Simulation summary

amorphous Y72Al15Hf13 oxide / r2SCAN+rVV10 (remark: a learned potential made the glass; this method failed its lab check; its conductivities tend to be low) / Allen-Feldman thermal conductivity at 100 K 0.462 W/m·K / Allen-Feldman thermal conductivity at 150 K 0.641 W/m·K / Allen-Feldman thermal conductivity at 200 K 0.763 W/m·K / Allen-Feldman thermal conductivity at 250 K 0.845 W/m·K / Allen-Feldman thermal conductivity at 400 K 0.968 W/m·K / Allen-Feldman thermal conductivity at 500 K 1.00 W/m·K
glassy Al0.49Si0.32P0.19O1.85 / r2SCAN+rVV10 (remark: a learned potential made the glass; this method failed its lab check; its conductivities tend to be low) / Allen-Feldman thermal conductivity at 600 K 1.16 W/m·K
glassy hafnium yttrium aluminum oxynitride (Hf0.51Y0.28Al0.21O0.753N0.668) / r2SCAN+rVV10 (remark: a learned potential made the glass; this method failed its lab check; its conductivities tend to be low) / Allen-Feldman thermal conductivity at 100 K 0.377 W/m·K / Allen-Feldman thermal conductivity at 150 K 0.513 W/m·K / Allen-Feldman thermal conductivity at 200 K 0.619 W/m·K / Allen-Feldman thermal conductivity at 250 K 0.698 W/m·K / Allen-Feldman thermal conductivity at 400 K 0.828 W/m·K / Allen-Feldman thermal conductivity at 500 K 0.869 W/m·K
amorphous Hf22.7La12.8O64.5 / r2SCAN+rVV10 (remark: a learned potential made the glass; this method failed its lab check; its conductivities tend to be low) / Allen-Feldman thermal conductivity at 600 K 0.898 W/m·K
amorphous C65H35 at 1.858 g/cm³ / r2SCAN+rVV10 (remark: a learned potential made the glass; this method failed its lab check; its conductivities tend to be low) / Allen-Feldman thermal conductivity at 100 K 0.362 W/m·K / Allen-Feldman thermal conductivity at 150 K 0.572 W/m·K / Allen-Feldman thermal conductivity at 200 K 0.758 W/m·K / Allen-Feldman thermal conductivity at 250 K 0.917 W/m·K / Allen-Feldman thermal conductivity at 400 K 1.25 W/m·K / Allen-Feldman thermal conductivity at 500 K 1.39 W/m·K
amorphous Si71P15Al14 oxide / r2SCAN+rVV10 (remark: a learned potential made the glass; the cells have voids; this method failed its lab check; its conductivities tend to be low) / Allen-Feldman thermal conductivity at 100 K 0.458 W/m·K / Allen-Feldman thermal conductivity at 150 K 0.636 W/m·K / Allen-Feldman thermal conductivity at 200 K 0.760 W/m·K / Allen-Feldman thermal conductivity at 250 K 0.851 W/m·K / Allen-Feldman thermal conductivity at 400 K 1.01 W/m·K / Allen-Feldman thermal conductivity at 500 K 1.08 W/m·K
glassy zirconium hafnium silicon oxynitride (Zr0.53Hf0.32Si0.15O1.042N0.639) / r2SCAN+rVV10 (remark: a learned potential made the glass; this method failed its lab check; its conductivities tend to be low) / Allen-Feldman thermal conductivity at 100 K 0.409 W/m·K / Allen-Feldman thermal conductivity at 150 K 0.574 W/m·K / Allen-Feldman thermal conductivity at 200 K 0.699 W/m·K / Allen-Feldman thermal conductivity at 250 K 0.789 W/m·K / Allen-Feldman thermal conductivity at 400 K 0.937 W/m·K / Allen-Feldman thermal conductivity at 500 K 0.984 W/m·K
amorphous Zr44Hf25Ti25Ta6 oxide / r2SCAN+rVV10 (remark: a learned potential made the glass; this method failed its lab check; its conductivities tend to be low) / Allen-Feldman thermal conductivity at 600 K 1.10 W/m·K
glassy Se0.58Sb0.22Ge0.2 / r2SCAN+rVV10 (remark: a learned potential made the glass; this method failed its lab check; its conductivities tend to be low) / Allen-Feldman thermal conductivity at 100 K 0.144 W/m·K / Allen-Feldman thermal conductivity at 150 K 0.153 W/m·K / Allen-Feldman thermal conductivity at 200 K 0.156 W/m·K / Allen-Feldman thermal conductivity at 250 K 0.158 W/m·K / Allen-Feldman thermal conductivity at 400 K 0.160 W/m·K / Allen-Feldman thermal conductivity at 500 K 0.161 W/m·K
glassy Se0.66Si0.34 / r2SCAN+rVV10 (remark: a learned potential made the glass; this method failed its lab check; its conductivities tend to be low) / Allen-Feldman thermal conductivity at 600 K 0.182 W/m·K
glassy Se0.6Sb0.34Ge0.06 / r2SCAN+rVV10 (remark: a learned potential made the glass; this method failed its lab check; its conductivities tend to be low) / Allen-Feldman thermal conductivity at 100 K 0.147 W/m·K / Allen-Feldman thermal conductivity at 150 K 0.157 W/m·K / Allen-Feldman thermal conductivity at 200 K 0.161 W/m·K / Allen-Feldman thermal conductivity at 250 K 0.163 W/m·K / Allen-Feldman thermal conductivity at 400 K 0.165 W/m·K / Allen-Feldman thermal conductivity at 500 K 0.166 W/m·K
amorphous Zr34La31Mg24Hf11 oxynitride with 12% N / r2SCAN+rVV10 (remark: a learned potential made the glass; this method failed its lab check; its conductivities tend to be low) / Allen-Feldman thermal conductivity at 100 K 0.406 W/m·K / Allen-Feldman thermal conductivity at 150 K 0.569 W/m·K / Allen-Feldman thermal conductivity at 200 K 0.684 W/m·K / Allen-Feldman thermal conductivity at 250 K 0.763 W/m·K / Allen-Feldman thermal conductivity at 400 K 0.881 W/m·K / Allen-Feldman thermal conductivity at 500 K 0.916 W/m·K